Calculated properties

PBEsol gives orthorhombic Y3NbO7 in Pnma a transverse speed of sound in a polycrystal of 3.747 km/s and an elastic Debye temperature of 527.6 K.

r²SCAN+D3(BJ) predicts that triclinic C9H5N in P-1 (biaxial ε_∥ = +0.75%, (001) plane) has a calculated smallest direct gap of 3.166 eV.

evGW@r²SCAN gives rhombohedral KScIn2Br6 in R3 (pressurized to 1.5 GPa) a calculated band gap of 5.45 eV.

r2SCAN gives orthorhombic perovskite strontium molybdenum trioxide in Imma a longest distance from O to its first shell of neighbours of 1.986 Å.

SOGGA predicts that cubic Ni3AuO in Pm-3m (remark: without LO-TO splitting) has a highest zone-center phonon of 535 cm⁻¹.

r2SCAN gives HfTi3N2 in P4mm (+2.25% uniaxial strain along [001]) a lattice constant a of 3.108 Å, a lattice constant c of 8.180 Å, a density of 7.358 g/cm³, a mean distance to the nearest neighbour of 2.121 Å, a shortest distance from Ti to its first shell of neighbours of 2.037 Å and a longest distance from Ti to its first shell of neighbours of 2.200 Å.

vdW-DF3-opt1 gives WMo2Te6 in P-6m2 a formation energy of -0.15 eV per atom.

r2SCAN predicts that NbPt3 in I4/mmm (+1.2% biaxial strain in the (001) plane) has a lattice constant a of 3.988 Å, a lattice constant c of 7.956 Å, a density of 17.80 g/cm³, a mean distance to the nearest neighbour of 2.816 Å, a shortest distance from Pt to its first shell of neighbours of 2.816 Å and a longest distance from Pt to its first shell of neighbours of 2.820 Å.

PBEsol+DMFT predicts that tetragonal Co8Pt in I4/mmm has a largest lasting moment of a d shell in the paramagnet of 0.748 μB, a largest instantaneous moment of a d shell of 1.619 μB and a mass enhancement of the quasiparticles of 2.172.

r2SCAN predicts that monoclinic TaCu5 in C2/m has a density of states within about 0.2 eV of the Fermi level of 0.361 states/eV per atom.

r2SCAN gives TiW2NiSi4 in Pm (-1.2% uniaxial strain along [010]) a calculated band gap of 0.00 eV.

r2SCAN predicts that cubic CrCd3Te4 in P-43m has a calculated band gap of 0.00 eV.

PBEsol predicts that orthorhombic CaCuO2 in Cmmm (uniaxial [001] strain of +0.5%) has a density of states within about 0.2 eV of the Fermi level of 0.271 states/eV per atom, an energy relative to the unstrained cell of 0.162 meV/atom and a uniaxial stress, positive in tension of 0.921 GPa.

MGGAC predicts that beta-YDS in C2/m (pressurized to 3 GPa) has a hole mass (harmonic mean over directions) of 2.501 m_e.

HSE06 predicts that orthorhombic Ga6AlPSb6 in Imm2 (biaxial ε_∥ = -1%, (001) plane) has a lattice constant a of 4.232 Å, a lattice constant b of 29.64 Å, a lattice constant c of 6.081 Å, a density of 5.254 g/cm³, a mean distance to the nearest neighbour of 2.566 Å and a shortest distance from P to its first shell of neighbours of 2.394 Å.

GLLB-SC predicts that β-lead monoxide (remark: doubtful) has a hole mass (harmonic mean over directions) of 4.724 m_e.

PBEsol predicts that rhombohedral ordered CuS0.5Te0.5 in R3m (pressurized to 1.5 GPa) has a density of states within about 0.4 eV of the Fermi level of 0.670 states/eV per atom.

HSE06 gives monoclinic gallium sesquisulfide in Cc (shear strain of +1.12% between the [001] and [010] directions) a mean distance to the nearest neighbour of 2.245 Å, a shortest distance from S to its first shell of neighbours of 2.199 Å and a longest distance from S to its first shell of neighbours of 2.337 Å.

PET-OMat-S (machine-learned potential) gives cubic Au2Ge in Fm-3m a formation energy of 0.05 eV per atom.

r2SCAN predicts that YRh2Zn3 in P6/mmm has a density of states within about 0.2 eV of the Fermi level of 0.522 states/eV per atom.

r²SCAN+D3(BJ) predicts that triclinic ordered PtSe0.25S1.25Te0.5 in P1 has a lattice constant a of 6.300 Å, a lattice constant b of 6.304 Å, a lattice constant c of 7.394 Å, a density of 8.751 g/cm³ and a mean distance to the nearest neighbour of 2.450 Å.

MACE-MPA-0 (machine-learned potential) gives rhombohedral ScIr2Ga4 in R-3m a lowest optical phonon at the zone centre (negative if imaginary) of 64.10 cm⁻¹.

LDA gives trigonal Sc2H2IBr3 in P3m1 a formation energy of -1.84 eV per atom.

r2SCAN predicts that ZrPt3Ge4 in Pm has a formation energy of -0.48 eV per atom.

r2SCAN predicts that monoclinic ordered TlBr0.8I0.2 in C2/m (under biaxial strain of +3% in the (001) plane, other dimensions fixed) has an energy relative to the unstrained cell of 8.314 meV/atom and a mean in-plane stress, positive in tension of 1.097 GPa.

LDA predicts that orthorhombic Ba3SiS in Imma (remark: doubtful: the gap is so narrow that the bands may be inverted) has a hole mass (harmonic mean over directions) of 0.468 m_e.

vdW-DF-cx predicts that Hf4ZrAg5 in P4/mmm (remark: doubtful) has a density of states within about 0.2 eV of the Fermi level of 0.991 states/eV per atom.

PBEsol gives Ta3W2Nb3 in Imm2 a formation energy of -0.03 eV per atom.

PBEsol predicts that rhombohedral ordered FrPtBr1.5Cl1.5 in R-3m (remark: doubtful: a missing or small moment may come from starting with too little spin, or none) has a density of states within about 0.2 eV of the Fermi level of 0.245 states/eV per atom.

PET-OMAD-S (machine-learned potential) gives rhombohedral LaSn2BiO6 in R-3 (uniaxial [11-20] strain of +0.5%) a volume of 16.1 Å³ per atom.

r2SCAN gives tetragonal Ti4CrMoNi2 in P4/mmm (remark: doubtful: the cells may be in different spin or electronic states, so their differences needn't come from the stated change) a density of states within about 0.2 eV of the Fermi level of 0.877 states/eV per atom, a shear modulus (Hill average) of 56.84 GPa, a Young's modulus (Hill average) of 153.6 GPa, an elastic constant C11 of 255.2 GPa, an elastic constant C12 of 158.8 GPa and an elastic constant C13 of 109.2 GPa.

TPSS predicts that tetragonal K2HgSiSe4 in I-42m (same cell size and shape as K2HgGeSe4) has an electron effective mass of 0.33 electron masses.